amorphous TiO2, reaction Ti-O + H2 → Ti-H + H-O of one molecule with one Ti-O bond, at one 1.83 Å bond picked for a low transition state, with the attacked Ti bonded to 6 O, and the leaving O to 2 Ti at an angle of 146° to the bond | PBE0-D3(BJ) on r²SCAN+rVV10 geometries (remark: the same calculation in r2SCAN+rVV10 missed its lab check on reaction energies; a learned potential made the glass; other bonds change too; the search is unsure in glasses with a metal; reducing the cations instead may be far more favourable; the attacked bond doesn't fully break) | reaction energy (from the free gas and the empty glass, negative if favourable): 0.59 eV
Ge (Fd-3m) with Ga on 0.781% of the Ge sites (3.4×10²⁰ cm⁻³), periodic array of neutral dopants, at the undoped r2SCAN lattice, no spin-orbit coupling, conduction band edge taken at L | LAK on r²SCAN geometries (remark: not checked against measurements) | Fermi level below the valence band edge (undoped host with as many holes in rigid bands): 0.209 eV | density of states at the Fermi level (undoped host with as many holes in rigid bands): 2.6e+21 per eV per cm³
*HCOOH + *Cl → *HCOO + *HCl on Mo(110) | r²SCAN+rVV10//rev-vdW-DF2 (remark: not checked against measurements) | reaction energy (each species adsorbed separately): 1.44 eV
carbon–ruthenium neutral-atom pair in isolation, lowest-energy state found, with respect to the isolated atoms | scalar-relativistic ωB97M-V (remark: not checked against measurements) | interaction energy (0.15 Å apart): 8711.9 eV | interaction energy (0.2 Å apart): 5136.5 eV | interaction energy (0.25 Å apart): 3266.8 eV | interaction energy (0.3 Å apart): 2144.8 eV | interaction energy (0.35 Å apart): 1454.9 eV | interaction energy (0.4 Å apart): 1020.0 eV
InF$_{3}$···HI precursor complex on the gas-phase protolysis pathway to InF$_{2}$I + HF, S = 0 | PW6B95-D3(BJ)//ωB97X-D3(BJ) (remark: not checked against measurements) | enthalpy at 298 K relative to the separated reactants: -48.2 kJ/mol
polar o-HfO$_{2}$ co-doped on the cation sublattice with In (6.25%) and Nb (6.25%), stress-free, single Hf$_{28}$In$_{2}$Nb$_{2}$O$_{64}$ special quasirandom structure, lowest-barrier path found without constraints for polarization reversal in 32 formula units | r²SCAN+rVV10 (remark: not checked against measurements) | switching barrier: 51.8 meV per formula unit
reaction TiI$_{2}$* + H* → TiI* + HI* on the N/Ti-terminated TiN(100) surface | rev-vdW-DF2 (remark: this method missed its lab check; the saddle is mainly another motion than the bond's breaking; the top lies below the separated reactants or products) | activation barrier from the separately adsorbed reactants: 2.38 eV
gas-phase reaction SiMe3(NEt2) → SiMe3 + NEt2 | a collision-limit estimate on r²SCAN-D4//PBE0-D3(BJ) (remark: not checked against measurements) | log10 of an upper bound on the high-pressure rate constant in s⁻¹ (200 °C): -19.5 | log10 of an upper bound on the high-pressure rate constant in s⁻¹ (300 °C): -12.6 | log10 of an upper bound on the high-pressure rate constant in s⁻¹ (400 °C): -7.9
clean Mo(110) compared with amorphous SiO$_{2}$ with an OH density of 4.1 nm⁻², initial uptake of Mo(CO)6 after the inhibitor butanal (100 Pa; a layer with a one-molecule gap in each cell wherever it stays), precursor partial pressure 10 Pa | transition-state theory on rev-vdW-DF2//r²SCAN+rVV10 (no better than guessing on published processes) (remark: this method missed its lab check on sticking probabilities; first steps on ideal surfaces, not a film's selectivity; one patch of a glass that a learned potential made; the slab has a lower form; this approach missed its lab check on selectivity) | log10 of the uptake rate on Mo(110) over that on SiO2 (150 °C): -14.9 | log10 of the uptake rate on Mo(110) over that on SiO2 (250 °C): -12.7 | log10 of the uptake rate on Mo(110) over that on SiO2 (350 °C): -11.1
initially unpassivated GaN(10$\bar{1}$0) with fluorine adsorbed to an areal density of 6.1 atoms/nm², cell area 0.99 nm² | r²SCAN+rVV10 (remark: a rebuilt layer, which a real surface needn't reach; from a provisional projection) | mean F-Ga ICOHP (added F bonded to 2 Ga): -4.20 eV | mean F-Ga bond order ICOBI (added F bonded to 2 Ga): 0.38
methylated amorphous SiO2 (a model of SiOCH), with 2.8 Si-CH3 and 1.4 OH per nm², carrying the product of O-H* + Ru(tmm)(CO)3 → O-Ru(CO)3(tmm·H)*, H2 adsorbed, supercell area of 1.45 nm² | transition-state theory on r²SCAN+rVV10 (remark: not checked against measurements; one patch of a glass that a learned potential made; the precursor's own reaction is doubtful; the slab may have a lower form) | log10 of the prefactor of molecular desorption in s⁻¹ (250 °C): 12.6 | log10 of the rate constant of molecular desorption in s⁻¹ (150 °C): 12.9 | log10 of the rate constant of molecular desorption in s⁻¹ (250 °C): 12.9 | log10 of the rate constant of molecular desorption in s⁻¹ (350 °C): 12.8 | log10 of the rate constant of molecular desorption in s⁻¹ (450 °C): 12.8
gaseous MoCp(OH), name: (cyclopentadienyl)(hydroxo)molybdenum | ωB97M-V//ωB97X-D3(BJ) | ground-state spin multiplicity: 3
the gas-phase reaction SiCl2I2 → SiCl2 + I2 | transition-state theory on CCSD(T)//PBE0-D3(BJ) with Lindemann falloff (remark: the same calculation in ωB97M-V missed its lab check on main-group rates) | log10 of the rate constant in s⁻¹ (300 °C, in 100 Pa of N2): -15.5
bare ruthenium(0001), reaction Ta(NMe2)5 → Ta(NMe2)4* + NMe2* (Ta(NMe2)5 = pentakis(dimethylamido)tantalum) at a full inhibitor layer of (dimethylamino)trimethylsilane (bound by SiMe3(NMe2) → SiC5H14N* + ½ H2; 1.9 per nm²), supercell area of 1.57 nm² | optB88-vdW//r²SCAN+rVV10 (remark: not checked against measurements; the inhibitors move aside, over an unknown barrier) | transition-state energy (relative to the separated reactants): 1.63 eV | activation barrier (from the adsorbed state): 2.45 eV | shift of the transition-state energy by the inhibitor (inhibited less uninhibited surface, each at its best site): 3.18 eV
gaseous GeH3F, name: fluorogermane | ωB97M-V//ωB97X-D3(BJ) | vertical ionization energy: 12.40 eV
AlRh (Pm$\bar{3}$m), freestanding 1.12 nm (111) film, 13 atomic layers, symmetric Al termination | PBEsol on rescaled r²SCAN geometries (remark: this method missed its lab check on elements' work functions) | work function: 4.58 eV